Computed values

| crystal | space group | case | theory | remark | calculated Eg [eV] | observed |
|---|---|---|---|---|---|---|
| triclinic RbSO₄F | P1̄ | - | M08-SO | - | 9.05 | - |
| LiLu2NbO6 | P21/c | +1.6% biaxial strain in the (010) plane | HSE06 hybrid DFT | - | 5.20 | - |
| Pb2S3 | P21/c | at 2 GPa | r2SCAN meta-GGA | - | 1.36 | - |
| cubic ordered Sr₀.₇₅Ca₀.₂₅O | Pm3̄m | - | GGA-PBEsol | - | 3.17 | - |
| Sn2SSe3 | Cm | on the lattice of Ge2SSe3 | HSE06+D3(BJ) | - | 2.12 | - |
| trigonal Sn₂Rh₂YMg | P3̄m1 | fixed MgYRh₂Ge₂ cell | WC | - | 0.00 | - |
| triclinic C₁₀H₁₈Br₂N₄Se₂Sn | P1̄ | - | HSE12 | - | 4.73 | - |
| monoclinic C₁₂Cl₈N₄O₂ | C2/m | - | r2SCAN+rVV10 | - | 1.14 | - |
| rhombohedral In₄BAs₃Sb₂ | R3m | (112̄0)-plane biaxial strain: +1.5%, cell clamped out of plane | r2SCAN meta-GGA | - | 0.00 | - |
| tetragonal Cr₃Sr₄O₁₀ | I4/mmm | (001)-plane biaxial strain: +1.6%, cell clamped out of plane | GGA-PBEsol | not the ground state | 0.00 | - |
| tetragonal Hf₄Ba₅O₁₃ | I4/mmm | uniaxial strain ∥ [001]: +1% | HSE06 hybrid DFT | - | 5.16 | - |
| rhombohedral Ge₄Sb₂S₇ | R3̄m | under uniaxial strain of -3% in the [11̄00] direction, other dimensions fixed | r2SCAN+rVV10 | - | 0.22 | - |
| C10H12N2 | Cc | at 1 GPa | HSE06+D3(BJ) | - | 3.78 | - |
| MgAu2SiS2Se2 | C2 | - | HSE12s | doubtful: it relaxed to a cell whose proportions differ from the given one's by over 8% | 3.24 | - |
| tetragonal NiCo₂Ir₁₂ | I4/m | (001) plane strained biaxially by -0.8% | r2SCAN meta-GGA | - | 0.00 | - |
| tetragonal Ti₂LaNaO₆ | P4/mmm | under 5 GPa | B3LYP | - | 3.79 | - |
| Zr3SiN | Cmcm | - | HSE06 hybrid DFT | - | 0.00 | - |
| cubic Ti₃Te | Pm3̄n | uniaxial strain ∥ [001]: -1% | HSE06 hybrid DFT | - | 0.00 | - |
| YRhH6 | R-3m | -3% uniaxial strain along [0001] | PBE0 | - | 2.68 | - |
| Sc5Ge3 | P63/mcm | +1.5% biaxial strain in the (0001) plane | HSE06 hybrid DFT | - | 0.00 | - |
| Ca2CrSbO6 | C2/m | spins parallel | WC | - | 0.37 | - |
| orthorhombic Ag₅Co₆Ta | Cmmm | - | vdW-DF2 | - | 0.00 | - |
| orthorhombic Ag₃GeS₄ | Pmn2₁ | - | GGA-PBEsol | - | 0.00 | - |
| monoclinic AuFeSb₄ | P2/m | (001) plane strained biaxially by -1.5% | v2-sregTM | - | 0.00 | - |
| cubic Co₄IrTa | F4̄3m | (001) plane strained biaxially by -1.5% | HSE06 hybrid DFT | - | 0.00 | - |
| CdI2-type ZrTe₂ | - | +1.2% [112̄0]/[11̄00] shear strain | HSE06+D3(BJ) | - | 0.00 | - |
| anatase-type SnO₂ | - | fixed ZrO₂ cell | HSE06@PBE | - | 2.91 | unstrained SnO2 (tetragonal): band gap = 3.6 eV (bulk value) |
| wurtzite ZnSe | P6₃mc | - | r2SCAN-L | - | 1.66 | band gap = 2.8 eV (wurtzite) |
| hexagonal Pd₂Si | P6₃/mmc | under 10 GPa | GGA-PBEsol | - | 0.00 | Pd2Si (P-62m) at ambient pressure: band gap = 0 eV (a metal, no gap) |
| Cs3Cl2Br | P-6m2 | -0.8% uniaxial strain along [0001] | HSE06@PBE | - | 5.74 | - |
| CaCu4P2 | P42/mnm | - | r2SCAN meta-GGA | - | 0.00 | - |
| trigonal Se | P3₁21 | uniaxial strain ∥ [112̄0]: +1.5% | r2SCAN+D3(BJ) | - | 1.13 | unstrained Se (hexagonal (grey, metallic), P3121): band gap = 1.79 eV (300 K) |